Simulation summary

| compound | space group | system | method | remark | result |
|---|---|---|---|---|---|
| MnNi5 | Cmmm | (010) surface plane, d_slab = 15.7 Å | HSEsol | - | net magnetic moment μ 1.30 μB per atom |
| CuCd2GaTe2S2 | C2 | - | PBEsol+D3 | doubtful: it includes the strain energy of another functional's geometry | formation energy referenced to the I-42m phases of CuCd2GaTe4 and CuCd2GaS4 19.88 meV atom⁻¹ |
| Ba4SnP | P4/mmm | - | MACE-MPA-0 (machine-learned potential) | - | elastic modulus C44 4.35 GPa; ν_H 0.344; polycrystalline P-wave velocity 2.851 km s⁻¹; S-wave velocity of the polycrystalline material 1.391 km s⁻¹; elastic Debye temperature θ_D 133.2 K |
| Al4PAsSb2 | I-4 | - | HSE06 | - | theoretical largest E_g near the Fermi energy 1.770 eV; theoretical energy of the lowest unoccupied state relative to the highest occupied state 1.770 eV |
| BaScSi | P4/nmm | Pb(Si) center, on 1 of 8 sublattice sites | r2SCAN | - | DOS within ~0.4 eV of E_F 0.797 states/eV per atom |
| Zr3NbC4 | Cmmm | neutral V(Zr) center (site 1 of 2), 32 atoms/cell | r2SCAN | - | average outward breathing displacement of the defect's nearest neighbours 0.123 Å; greatest distance moved by any host atom 0.124 Å |
| Zr4CoGa | P4/mcc | - | HSE12s | - | theoretical E_g 0.00 eV |
| ordered HgSe0.5Te0.5 | I-42d | (110) surface plane, d_slab = 6.7 Å | r2SCAN | - | valence band maximum below the vacuum level 5.28 eV |
| AuHgS | C2/m | - | HSE12 | - | theoretical minimum direct band gap 1.801 eV |
| MgCd4SeTe4 | Cm | S(Te) center (site 3 of 4), on 1 of 12 sublattice sites | r2SCAN | - | substitution energy E_sub -0.77 eV |
| Y6GaBi2 | P-62m | neutral Y vacancy (12-fold site), 27-atom cell | HSE06 | - | DOS within ~0.4 eV of E_F 0.857 states/eV per atom |
| Mg3Y3AuCu2 | P-62m | - | PET-OMAD-S (machine-learned potential) | - | elastic modulus C44 31.28 GPa; ν_H 0.350; polycrystalline P-wave velocity 3.968 km s⁻¹; S-wave velocity of the polycrystalline material 1.906 km s⁻¹; elastic Debye temperature θ_D 230.5 K |
| ordered WS0.5Te1.5 | P-3m1 | Ta(W) center (next to 6 Te), on 1 of 12 sublattice sites | rVV10 | doubtful | total magnetic moment per cell 0.222 Bohr magnetons; largest on-site spin moment 0.039 Bohr magnetons |
| Ga2GeO5 | Cmcm | - | MACE-MPA-0+D3(BJ) (machine-learned potential) | - | volume per atom 10.9 Å³/atom |
| ZrAg2In | Fm-3m | (110) surface, 9.5 Å film | HISS | - | WF 4.56 eV |
| MgNbOsGa | F-43m | Sc substituting for Mg, 1 in 8 | optB88-vdW | - | theoretical largest E_g near the Fermi energy 0.282 eV; theoretical energy of the lowest unoccupied state relative to the highest occupied state 0.000 eV |
| BaSrSI2 | P1 | - | B1WC | - | theoretical E_g 3.84 eV |
| Hf3IrAl3Si2 | P-62m | (10-10) surface plane, d_slab = 22.7 Å | r2SCAN | - | mean nearest-neighbour distance 2.595 Å; film thickness t from the outermost nuclear positions 21.43 Å; shortest interatomic distance d_min 2.507 Å |
| MgNi2Al | Fm-3m | neutral Al(Mg) center, 32 atoms per supercell, pure elements as reference | r2SCAN-L | doubtful: it includes the strain energy of another functional's geometry | defect formation energy -1.09 eV |
| NbRhCoGa | F-43m | - | PBEsol | - | net magnetic moment μ 0.48 μB per atom |
| MnZnGa2 | P4/mmm | Hg(Zn) center, on 1 of 8 sublattice sites | PET-OMat-S (machine-learned potential) | - | substitution energy E_sub 0.96 eV |
| Mg4ZnSe5 | R3m | (11-20) surface, 4.1 Å film | HSE06 | - | surface formation energy 0.38 J/m² |
| CoNi5 | Cmmm | - | r2SCAN | - | DOS within ~0.2 eV of E_F 1.031 states/eV per atom; spin polarisation of the electronic states near the Fermi level -72.56 %; largest on-site spin moment 1.988 Bohr magnetons |
| BaIn2Te4 | P4/nbm | - | OFR2 | - | theoretical minimum direct band gap 1.151 eV |
| MnNi3Ga2 | P-3m1 | (10-10) surface plane, d_slab = 3.5 Å | r2SCAN | - | net magnetic moment μ 0.76 μB per atom |
| RbLiCrO4 | P31c | - | HSE06 | - | theoretical largest E_g near the Fermi energy 4.571 eV; theoretical energy of the lowest unoccupied state relative to the highest occupied state 4.571 eV |
| perovskite GdNiO3 | Pnma | (100) surface plane, d_slab = 10.9 Å | r2SCAN | - | WF 5.68 eV |
| Ba8Ca | I4/mmm | (101) surface, 11.2 Å film | r2SCAN+SOC | - | DOS within ~0.2 eV of E_F 1.815 states/eV per atom |
| Ni2AuSn | I4/mmm | - | vdW-DF-C09 | - | DOS within ~0.4 eV of E_F 0.581 states/eV per atom |
| Ga6P2AsSb3 | P1 | neutral V(Ga) center (site 6 of 6), 24 atoms per supercell, pure elements as reference | WC | doubtful: it includes the strain energy of another functional's geometry | defect formation energy 1.99 eV |
| LiTlHgTe2 | C2/m | (110) surface plane, d_slab = 8.6 Å | HISS | - | theoretical minimum direct band gap 2.125 eV |
| MgZrPdZn | F-43m | (110) surface plane, d_slab = 13.7 Å | PBEsol | - | WF 3.93 eV |